otherwise H-passivated Ge(110) surface, reaction Si2H6(g) → Si2H5* + H* (dissociative adsorption) at two bonded surface atoms (bare Ge and bare Ge), 1.36 nm² supercell | HSE06-D3(BJ)//r2SCAN+rVV10 with a ωB97M-V cluster correction (remark: not checked against measurements) | adsorption energy of the reactant before it reacts (negative values mean binding) -0.55 eV | ΔE_rxn from the separated reactants to the product -1.80 eV
amorphous In-Ga-Zn-O (In:Ga:Zn = 1:3:2), O atom (bonded to 1 In, 1 Ga and 1 Zn; 2.91 Å from the defect) at interstitial H (charge -1; as H on metal; nearest metals Zn at 1.7 Å, Zn at 2.1 Å, Ga at 2.5 Å, In at 3.2 Å and Zn at 3.4 Å) | DFT (r2SCAN) (remark: such values missed their lab check; a learned potential made the glass; usually not the lowest form at this charge) | ¹⁷O QCC (C_Q) 5.56 MHz | quadrupole asymmetry parameter η 0.04
GeSi₃ (P-4m2), substitutional sulfur impurity at the germanium site (S(Ge)), ordered alloy | DFT (r2SCAN) (remark: may be far off, from a poor partition) | QTAIM charge of the S atom with the defect in the +2 charge state -1.24 e | QTAIM charge of the S atom with the defect in the +1 charge state -1.13 e | QTAIM charge of the S atom with the defect in the 0 charge state -1.05 e
TiSi₂ (Fddd), freestanding 0.58-nm-diameter nanowire oriented along the [100] direction, a shortest and c longest, Ti₃Si₆ per period, 9 atoms in total, 300 K, current parallel to the wire | DFT (r2SCAN) (remark: not checked against measurements; partly reconstructed from the ideal cut; magnetic here, unlike the bulk, perhaps spuriously; a lower magnetic state may have been missed) | ballistic conductance for a Fermi level shift of -0.2 eV 0.909 G₀ | ballistic conductance for a Fermi level shift of -0.1 eV 0.107 G₀ | ballistic conductance for a Fermi level shift of +0.1 eV 0.180 G₀ | ballistic conductance for a Fermi level shift of +0.2 eV 1.12 G₀
monoclinic HfO₂, space group P21/c, doped with terbium (12.5% of cation sites) and containing 3.12% compensating oxygen vacancies, fully relaxed Hf₂₈Tb₄O₆₂ supercell, one special quasi-random structure | r2SCAN+rVV10 | effective CN of Tb 6.6 | average bond distance of Tb to its bonded neighbors 2.295 Å | effective CN of Hf 6.5 | average bond distance of Hf to its bonded neighbors 2.121 Å | effective CN of O 3.4 | average bond distance of O to its bonded neighbors 2.134 Å
4H-SiC (P6₃mc), nitrogen-oxygen pair (Nᵢ–Oᵢ), 4H polytype, charge -1, Cs symmetry, local vibrational mode: the 3rd highest of 5 | HSE06 at r2SCAN's lattice (remark: may lie within the host's longitudinal optical band) | harmonic vibrational frequency 1055 cm-1
RuO(CH₂CHCHCH₂) on the (10-15) surface of ruthenium | RPBE//rev-vdW-DF2 (remark: the same calculation in rev-vdW-DF2 missed its lab check; a bond is so stretched that an adsorbate may be little more than its pieces) | formation energy relative to Ru(s), CH₄(g), H₂O(g) and H₂(g) 3.65 eV
hydroxylated wurtzite ZnO(0001) (5.6 bridging OH/nm²), reaction OH* + aniline → NHPh* + H2O, surface cell area 1.08 nm² | rev-vdW-DF2//r2SCAN+rVV10 (remark: not checked against measurements; the polar slab has an unscreened field) | reaction energy from the separated reactants to the adsorbed products -0.99 eV | energy of the separated products relative to the separated reactants -0.08 eV | energy of desorption of the volatile product 0.91 eV
gaseous Hf(nBu)Cl3 | PBE0-D3(BJ) | interatomic distance between the central hafnium atom and the carbon atom of the ligand 2.161 Å | interatomic distance between the central hafnium atom and the chlorine atom of the ligand 2.317 Å | q(Hf) of the central atom, IAO 1.29 e | net Bader charge on the Hf center 2.36 e
tBuSH adsorbed on α-cristobalite SiO2(101) with 4.9 single silanols per nm², 0.61 intact molecules per nm² | HSE06-D3//r2SCAN+rVV10 (remark: the same calculation in r2SCAN+rVV10 missed its lab check) | electronic adsorption energy ΔE_ads, exothermic negative -0.69 eV
Li3Au (Fm-3m) | PBEsol + Boltzmann transport with electron-phonon scattering (remark: the same calculation in r2SCAN missed its lab check on Hall coefficients for a constant mean free path; the lattice has imaginary phonons at 295 K in one or more functionals; the phonons aren't converged) | ordinary RH at 295 K (low-field limit, negative if electron-like) 1.90 ×10⁻¹⁰ m³/C | phonon-limited Hall mobility μH at 295 K 8.4 cm² V⁻¹ s⁻¹
non-crystalline InGaZnO₄, In atom (with a share of the trapped electrons; neighbours O at 2.19, 2.23, 2.35 and 2.36 Å; nearest metal Zn at 2.69 Å; 3.23 Å from the defect) at interstitial H (charge -1; as a hydroxyl; nearest metals Ga at 2.5 Å, In at 2.6 Å, Zn at 2.8 Å, Zn at 2.9 Å and In at 3.1 Å) | HSE06 on r2SCAN geometries (remark: such values missed their lab check, which had only other elements; a learned potential made the glass; it may ionize in a larger cell; metals trap two of the electrons, and in HSE06 such forms are almost never as stable as charge +1; the sign means little, as η is near 1) | ¹¹⁵In NMR quadrupolar coupling parameter C_Q -255 MHz | quadrupole asymmetry parameter η 0.96